| Crystal | Symmetry | System | Method | Remark | Result |
|---|---|---|---|---|---|
| α-cristobalite SiO₂(101) surface with 4.9 single silanol groups per nm² | - | N atom (in C12H34HfN4; bonded to H, 2 C and Hf; donating an H bond to O; N-C 1.48 Å, N-Hf 2.30 Å) of reacted Hf(NEtMe)4 (turned into C12H34HfN4 (with H2 from the slab, on O)), coverage = 0.61/nm2 | r2SCAN ΔSCF on r2SCAN+rVV10 geometries | not checked against measurements; other products may be lower | core-level N 1s binding-energy shift (relative to N bonded to 2 C and Hf in gaseous Hf(NEtMe)4) 2.34 eV; initial-state part of the N 1s shift (relative to N bonded to 2 C and Hf in gaseous Hf(NEtMe)4) 2.49 eV; final-state (screening) part of the N 1s shift (relative to N bonded to 2 C and Hf in gaseous Hf(NEtMe)4) -0.15 eV |
| N on O's site in amorphous InGaZnO4 (cooled at 270 K/ps) | - | - | HSE06 (relaxed in HSE06) | a learned potential made the glass; not checked against measurements, and a related check on crystals missed; the sites that gave a value needn't be typical | standard deviation over sites of the reaction energy of filling the O vacancy (from ½N2, charge 0 when empty and -1 when filled, Fermi level at the conduction band minimum) 0.54 eV; standard deviation over sites of the reaction energy of filling the O vacancy (from ½N2, charge +2 when empty and -1 when filled, Fermi level at the conduction band minimum) 0.93 eV |
| vacuum-separated HfO₂ (112) slab containing 8 cation planes and constructed from the tetragonal structure (space group P42/nmc) | - | indexed with a = 3.6 Å, b = 3.6 Å, c = 5.2 Å, clean slab biaxially strained by +3% | one-shot HSE06 on r2SCAN+rVV10 orbitals and geometries | not checked against measurements | energy of the equally strained crystal that it was cut from relative to the bulk monoclinic (P21/c) phase without strain 196.1 meV per cation |
| Si(100)-(2×1), with one Cl on each dimer atom | - | - | HSE06//r2SCAN+rVV10 | a thin slab's edges, which may be those of its other face | valence band maximum relative to the vacuum level -6.48 eV; conduction band minimum relative to the vacuum level -4.80 eV |
| bond-breaking step HCOOH* → CHOH* + oxygen adatom on rhodium (111) with a preadsorbed CO density of 9.9 nm⁻² | - | 1.01 nm² surface supercell | RPBE//rev-vdW-DF2 | the barrier may be too high, as the path starts above the reactants' lowest state | reverse activation barrier from the separately adsorbed products 0.87 eV; energy of the transition state relative to the gas-phase reactant 2.62 eV |
| Sn in place of one Al atom in the top plane of the Al-terminated γ-TiAl(110) surface | - | indices of the four-atom cell | rev-vdW-DF2 | this method missed its lab check on pure metals | substitution energy (Sn taken from solid α-Sn, Al returned to solid Al) -0.47 eV; segregation energy (from the like site 5.5 Å deep, negative if this site is favored) -0.72 eV |
| wurtzite aluminum nitride | P6₃mc | diffusion of interstitial sodium, path: the lowest for long-range travel within one plane, charge +1 | DFT (r2SCAN) | depends on the cell's size; not checked against measurements | migration barrier 1.44 eV; migration volume (positive if pressure raises the barrier) 4.3 Å³; slope of the migration barrier with tensile biaxial strain in the (001) plane 102 meV/%; slope of the migration barrier with tensile strain under uniaxial stress along [100] (minimum over orientations) 36 meV/%; slope of the migration barrier with tensile strain under uniaxial stress along [100] (maximum over orientations) 38 meV/% |
| reaction Ru(EtCp)(dmpd)* → Ru(EtCp)* + dmpd* on Ru(0001) precovered with 0.6 (EtCp) per nm² | - | 1.59 nm² cell, dmpd: 2,4-dimethylpentadienyl | RPBE//rev-vdW-DF2 | any barrier to entering the layer is left out; only an estimate, as no saddle converged | energy of the transition state relative to the gas-phase reactant 1.90 eV |